| compound | space group | system | functional | ε∞ (AMSET input) |
|---|---|---|---|---|
| tetragonal Li₄AgCl₅ | I4/mmm, no. 139 | temperature: 300, carriers: electrons, doping: 19 | DFT-r2SCAN | 3.2 |
| tetragonal Pb₂TiGeO₆ | I4mm, no. 107 | temperature: 300, bands: hse06, carriers: holes, doping: 19 | perturbation theory (r2SCAN) | 5.7 |
| rhombohedral LaGaH₆ | R3̄, no. 148 | temperature: 300, bands: hse06, carriers: holes, doping: 19 | perturbation theory (r2SCAN) | 6.7 |
| orthorhombic Ba₂ZnS₃ | Pnma, no. 62 | temperature: 300, bands: hse06, carriers: holes, doping: 19 | perturbation theory (r2SCAN) | 5.0 |
| rhombohedral LiBiS₂ | R3̄m, no. 166 | temperature: 300, bands: hse06, carriers: holes, doping: 19 | perturbation theory (r2SCAN) | 8.7 |
| LiCoSeS | P3m1 | temperature: 300, bands: hse06, carriers: holes, doping: 19 | perturbation theory (r2SCAN) | 12.9 |
| tetragonal BeTe | P4/nmm, no. 129 | temperature: 300, bands: hse06, carriers: holes, doping: 19 | perturbation theory (r2SCAN) | 6.3 |
| defect chalcopyrite ZnGa₂S₄ | - | temperature: 300, bands: hse06, carriers: holes, doping: 19 | perturbation theory (r2SCAN) | 5.5 |
| AlGeSbTe | P3m1 | temperature: 300, bands: hse06, carriers: holes, doping: 19 | perturbation theory (r2SCAN) | 9.0 |
| defect chalcopyrite ZnAl₂Se₄ | - | temperature: 300, bands: hse06, carriers: holes, doping: 19 | perturbation theory (r2SCAN) | 5.6 |
| monoclinic NbCl₄ | C2/m, no. 12 | - | perturbation theory (r2SCAN) | 4.3 |
| hexagonal KNbS₂ | P6₃/mmc, no. 194 | temperature: 300, bands: hse06, carriers: holes, doping: 19 | perturbation theory (r2SCAN) | 10.2 |